| Formula | Case | Theory | Reacting Mo-C distance at the transition state (shorter of two) [Å] | Reacting Mo-C distance at the transition state (longer of two) [Å] |
|---|---|---|---|---|
| clean Mo(110) | reaction Mo(CO)6 → Mo(CO)5* + CO* at a full inhibitor layer of pivalic acid (bound by tBuCOOH → C5H9O* + O* + ½ H2; 2.6 per nm²), slab cell with a surface area of 1.54 nm² | r2SCAN+rVV10 | 2.39 | 3.23 |